{"formula": "rubidium plutonium bromide (RbPuBr5)", "sg": "C2/c, monoclinic", "xc": "r²SCAN+rVV10 shifted to the HSE06 gap", "refractive index at long wavelengths": 1.97, "electronic permittivity": 3.87, "refractive index at 589 nm": 2.32, "birefringence at long wavelengths": 0.186, "birefringence at 589 nm": 0.602, "onset of direct absorption at 1 per μm [eV]": 2.05}
{"formula": "sodium bismuth tin sulfide (NaBiSnS3)", "sg": "P2_1/m, monoclinic", "xc": "r²SCAN shifted to the HSE06 gap + spin-orbit coupling", "refractive index at long wavelengths": 3.08, "electronic permittivity": 9.49, "refractive index at 589 nm": 3.63, "birefringence at long wavelengths": 0.113, "birefringence at 589 nm": 0.452, "onset of direct absorption at 1 per μm [eV]": 1.60}